Calculated properties

Crystal, Theory, Remark, Electron Schottky barrier [eV], Hole Schottky barrier [eV]
Cmcm CaAg (001) on top of P2₁/c LaTaO₄ (100), r2SCAN+rVV10 with HSE06 band edges, this method failed a lab check: a barrier's change between two metals on one substrate, 0.293, 4.71
Fm3̄m Au (100) on top of C2/m Lu₂Si₂O₇ (110), r2SCAN+rVV10 with HSE06 band edges, this method failed a lab check: a barrier's change between two metals on one substrate, 3.18, 3.55
Fd3̄m ZrMo₂ (100) on top of P6₃mc MgTe (112̄0), r2SCAN+rVV10 with HSE06 band edges, this method failed a lab check: a barrier's change between two metals on one substrate, 0.826, 2.29
Im3̄m W (110) on top of P4/mmm K₂PdCl₄ (100), r2SCAN+rVV10 with HSE06 band edges, this method failed a lab check: a barrier's change between two metals on one substrate, 0.930, 2.12